| formula | system | theory | remark | result |
|---|---|---|---|---|
| TiAl thermal ALD recipe (substrate: Al-terminated γ-TiAl(110), pulse order: TiF₄, Al(CH₃)₂Cl, H₂) | doses: 10 Pa for 2 s then 100 Pa for 10 s then 100 Pa for 10 s, with 5 s purges | a mean-field microkinetic model on rev-vdW-DF2 (worse than guessing on published processes) | this model missed its lab check; saturation is unsure, as dense layers rebuild the surface; no growth of TiAl, with solid C favoured; that may be false, as this functional puts deposition too far uphill; the co-reactant alone keeps depositing its own metal; not yet steady; the outcome rests on a by-product's vapour pressure, which is very unsure | net growth per cycle (GPC) of Al at 300 °C 0.56 atoms/nm²; net growth per cycle (GPC) of Ti at 300 °C 0.00 atoms/nm² |
| Al₃Ti film grown by thermal ALD from successive TiCl₄, AlCl₃ and H₂ exposures, in that order, on Al-terminated Al₃Ti(110) | doses: 10 Pa for 2 s then 100 Pa for 10 s then 100 Pa for 10 s, with 5 s purges | a mean-field microkinetic model on r2SCAN+rVV10//rev-vdW-DF2 (worse than guessing on published processes) | this model missed its lab check; saturation is unsure, as dense layers rebuild the surface; no growth of Al3Ti; that may be false, as this functional puts deposition too far uphill; the outcome rests on a by-product's vapour pressure, which is very unsure | net growth per cycle (GPC) of Al at 200 °C -0.018 atoms/nm²; net growth per cycle (GPC) of Ti at 200 °C -0.0058 atoms/nm² |
| thermal ALD of RhAl on Al/Rh-terminated RhAl(110) from Rh(acac)3, then Al(CH3CH(CH2)CH3)3 | doses: 10 Pa for 2 s then 100 Pa for 10 s, with 5 s purges, acac: acetylacetonate | a mean-field microkinetic model on rev-vdW-DF2 (worse than guessing on published processes) | this model missed its lab check; the model has no sink for the precursor's carbon, so any that stays limits growth; no growth of RhAl, with solid Al2O3 favoured; that may be false, as this functional puts deposition too far uphill; the co-reactant alone keeps depositing its own metal; not yet steady | net growth per cycle (GPC) of Al at 200 °C 0.36 atoms/nm²; net growth per cycle (GPC) of Rh at 200 °C 0.00 atoms/nm² |
| thermal ALD of Al3Sc on Al/Sc-terminated Al3Sc(111) from ScBr3, then Al(CH3)3 | doses: 10 Pa for 2 s then 100 Pa for 10 s, with 5 s purges | a mean-field microkinetic model on RPBE//rev-vdW-DF2 (worse than guessing on published processes) | this model missed its lab check; saturation is unsure, as dense layers rebuild the surface; no growth of Al3Sc; that may be false, as this functional puts deposition too far uphill | net growth per cycle (GPC) of Al at 100 °C 0.00 atoms/nm²; net growth per cycle (GPC) of Sc at 100 °C 0.00 atoms/nm² |
| Al₃Ta deposition by thermal ALD with successive exposures of aluminum-terminated Al₃Ta(110) to Ta(CH₃)₃Cl₂, Al(N(CH₃)₂)3 and H₂ | doses: 10 Pa for 2 s then 100 Pa for 10 s then 100 Pa for 10 s, with 5 s purges | a mean-field microkinetic model on rev-vdW-DF2 (worse than guessing on published processes) | this model missed its lab check; growth from the precursor alone may be false; the model has no sink for the precursor's carbon, so any that stays limits growth; saturation is unsure, as dense layers rebuild the surface; no growth of Al3Ta, with solid TaC favoured; that may be false, as this functional puts deposition too far uphill; not yet steady | net growth per cycle (GPC) of Al at 200 °C 0.11 atoms/nm²; net growth per cycle (GPC) of Ta at 200 °C 0.049 atoms/nm² |
| RuH₂(PF₃)₄/AlH₃(N(CH₃)₃) thermal ALD process for RuAl on Al-terminated RuAl(100) | doses: 10 Pa for 2 s then 100 Pa for 10 s, with 5 s purges | a mean-field microkinetic model on r2SCAN+rVV10//rev-vdW-DF2 (worse than guessing on published processes) | this model missed its lab check; growth from the precursor alone may be false; some by-products' volatility is assumed; the cycles deposit an excess of the co-reactant's metal, with solid AlP favoured; the co-reactant alone keeps depositing its own metal; the precursor alone deposits more if its residues can form a compound | net growth per cycle (GPC) of Al at 400 °C 1600 atoms/nm²; net growth per cycle (GPC) of Ru at 400 °C 0.044 atoms/nm² |
| thermal ALD of NiAl on Al/Ni-terminated NiAl(110) from Ni(tmeda)Cl2, then AlCl3, then H2 | doses: 10 Pa for 2 s then 100 Pa for 10 s then 100 Pa for 10 s, with 5 s purges, tmeda: tetramethylethylenediamine | a mean-field microkinetic model on rev-vdW-DF2 (worse than guessing on published processes) | this model missed its lab check; the model has no sink for the precursor's carbon, so any that stays limits growth; self-limited growth, off the film's composition | net growth per cycle (GPC) of Al at 400 °C 0.00 atoms/nm²; net growth per cycle (GPC) of Ni at 400 °C 6.1 atoms/nm² |
| thermal atomic layer deposition of IrAl on the Al/Ir-terminated IrAl(110) surface using iridium acetylacetonate (Ir(acac)3) followed by AlCl₃ and then H₂ | doses: 10 Pa for 2 s then 100 Pa for 10 s then 100 Pa for 10 s, with 5 s purges, acac: acetylacetonate | a mean-field microkinetic model on rev-vdW-DF2 (worse than guessing on published processes) | this model missed its lab check; the model has no sink for the precursor's carbon, so any that stays limits growth; no growth of IrAl; that may be false, as this functional puts deposition too far uphill | net growth per cycle (GPC) of Al at 300 °C 0.022 atoms/nm²; net growth per cycle (GPC) of Ir at 300 °C 0.022 atoms/nm²; net growth per cycle (GPC) of Al at 400 °C 0.026 atoms/nm²; net growth per cycle (GPC) of Ir at 400 °C 0.026 atoms/nm² |
| thermal ALD of CuAl2 on Al-terminated θ-CuAl2(001) from Cu(dmap)2, then Al(CH3CH(CH2)CH3)3 | doses: 10 Pa for 2 s then 100 Pa for 10 s, with 5 s purges, dmap: 1-dimethylamino-2-propoxide | a mean-field microkinetic model on optB88-vdW//rev-vdW-DF2 (worse than guessing on published processes) | this model missed its lab check; the precursor already loosens a ligand as it lands; the model has no sink for the precursor's carbon, so any that stays limits growth; saturation is unsure, as dense layers rebuild the surface; no growth of CuAl2, with solid Al2O3 favoured; that may be false, as this functional puts deposition too far uphill; the co-reactant alone keeps depositing its own metal | net growth per cycle (GPC) of Al at 100 °C 0.00 atoms/nm²; net growth per cycle (GPC) of Cu at 100 °C 0.00 atoms/nm² |
| thermal ALD of CoAl on Al/Co-terminated CoAl(110) from Co(EtCp)2, then AlI3, then H2 | doses: 10 Pa for 2 s then 100 Pa for 10 s then 100 Pa for 10 s, with 5 s purges | a mean-field microkinetic model on rev-vdW-DF2 (worse than guessing on published processes) | this model missed its lab check; the model has no sink for the precursor's carbon, so any that stays limits growth; by-products leave only because the model's crowding weakens their binding; self-limited growth, with solid C favoured | net growth per cycle (GPC) of Al at 400 °C 0.65 atoms/nm²; net growth per cycle (GPC) of Co at 400 °C 0.65 atoms/nm² |